Computed values

crystal  symmetry  case  measured  theory  remark  result
RaAu  Pm-3m  -  -  DFT (r2SCAN)  -  formation energy -0.66 eV/atom
In6TeO12  R-3  -  -  DFT (r2SCAN)  -  shear modulus 66 GPa; Young's modulus 175 GPa
Ge2NbN4  P63/mmc  -  -  DFT (r2SCAN)  -  bulk modulus 102 GPa
ZnAlSbTe  Pmn21  -  -  DFT (r2SCAN)  -  theoretical band gap 1.81 eV
TmTa5B12  Pmmm  -  -  DFT (r2SCAN)  -  volume 9.4 Å³/atom
K2(NO3)(N3)  Pmn21  -  -  hybrid DFT (HSE06)  -  theoretical band gap 4.33 eV
HgGe5Si2SbAs(10-11)  P3m1  -  -  DFT (r2SCAN)  may be polar  surface energy 0.87 J/m2
Cu2Ta4O11  R-3c  -  -  r²SCAN+U  -  formation energy -2.66 eV/atom
SrNb2O4  Pbcm  -  -  Boltzmann equation in r²SCAN  -  share of the lattice thermal conductivity that is tunnelling between modes at 300 K by the Boltzmann equation in r2SCAN 1.51 %; ratio of the best direction's lattice thermal conductivity to the worst's at 300 K by the Boltzmann equation in r2SCAN 3.30; lattice thermal conductivity in its worst direction at 300 K by the Boltzmann equation in r2SCAN 8.75 W/(m K); mean width of the phonons, as a share of their frequency, at 300 K by the Boltzmann equation in r2SCAN 0.48 %; mean lattice thermal conductivity in r2SCAN at 300 K 21.0 W/(m K)
PrMoO3  Pnma  double counting: following, bands: r2scan, kelvin: 600, wavelength: 633  -  r²SCAN+DMFT at 600 K with no U on the anions  -  reflectance at 633 nm by DMFT 19 %; absorption coefficient at 633 nm by DMFT 14.2 per μm; photon energy at which an insulator's absorption reaches 5 per μm by DMFT 1.1 eV; solar absorptance of a 200 nm film by DMFT 75 %
Cu5Te4  Pmm2  -  -  DFT (r2SCAN)  -  spin polarisation of the current, negative for the minority spin 0.00 %; lowest plasma frequency of any direction 2.49 eV; highest plasma frequency of any direction 4.61 eV; resistivity times mean free path 18.0 10⁻¹⁶ Ω m²; resistivity times mean free path, along the best axis 13.0 10⁻¹⁶ Ω m²; resistivity times mean free path, along the worst axis 42.1 10⁻¹⁶ Ω m²
Hf2Ti2Al3  P6/mmm  -  -  r²SCAN, Reuss's bound at 300 K  -  Reuss bulk modulus at 300 K by r2SCAN 119.8 GPa
InCTe  P-6m2  -  -  r²SCAN+rVV10  -  formation energy -0.28 eV/atom
KBiTi2O6  P4mm  -  -  DFT (r2SCAN)  -  volume 12.7 Å³/atom
AlTi2AsO8  Immm  temperature: 300  -  Boltzmann equation in PET-MAD, on a structure that the potential relaxed and DFT didn't  -  mean lattice thermal conductivity at 300 K by the Boltzmann equation in a learned potential 14.49 W/(m K); lattice thermal conductivity in its best direction at 300 K by the Boltzmann equation in a learned potential 17.63 W/(m K); lattice thermal conductivity in its worst direction at 300 K by the Boltzmann equation in a learned potential 12.82 W/(m K); ratio of the best direction's lattice thermal conductivity to the worst's at 300 K by the Boltzmann equation in a learned potential 1.38; mean lattice thermal conductivity with one isotope of each element at 300 K by the Boltzmann equation in a learned potential 14.54 W/(m K); mean width of the phonons, as a share of their frequency, at 300 K by the Boltzmann equation in a learned potential 2.27 %
TiVPt4  Pmmm  -  -  DFT (PBEsol)  -  formation energy -0.73 eV/atom
ZrO(SeO3)  P21/m  -  -  hybrid DFT (HSE06)  -  theoretical band gap 5.18 eV
ErHgSn  P63/mmc  -  -  DFT (r2SCAN)  -  formation energy -0.54 eV/atom
SrGa2Si4(001)  Cmc21  -  -  DFT (r2SCAN)  -  surface energy 0.93 J/m2
cuprite Cu2O  -  temperature: 600, bands: hse06, carriers: holes, doping: 21  -  AMSET (r²SCAN's bands fitted to HSE06's, with spin-orbit coupling)  -  share of polar phonons in the pure crystal's scattering of holes at 600 K 69 %; rate at which polar phonons scatter holes in the pure crystal at 600 K 28.3 per ps; conductivity with 10²¹ holes per cm³ at 600 K by AMSET 1620 S/cm; Seebeck coefficient with 10²¹ holes per cm³ at 600 K by AMSET 151 μV/K
VO  C2/m  -  VO (Fm-3m): density = 5.758 g/cm³  r²SCAN+U  -  density 5.55 g/cm³; energy above competing phases 25 meV/atom
Al5SiO2N5  P63mc  -  -  G0W0 from r²SCAN  -  least direct gap by G0W0 from r2SCAN 4.50 eV; excess of the least direct gap over the band gap by G0W0 from r2SCAN 0.16 eV
CuAlTe2  R3m  -  -  r²SCAN+rVV10  -  magnetic moment 0.00 μB/atom
RuSb4  P21/c  -  -  r²SCAN+rVV10  -  shear modulus 23 GPa; Young's modulus 62 GPa